First-principles data

crystal; theory; change in entropy from reactants to products at 298 K and 1 bar [J/(mol K)]; ZPE contribution to the enthalpy of reaction [kJ mol⁻¹]
exchange reaction MoHCl4(g) + SiH4(g) → MoH2Cl3(g) + SiH3Cl(g); ωB97X-D3(BJ); 28.0; -2.1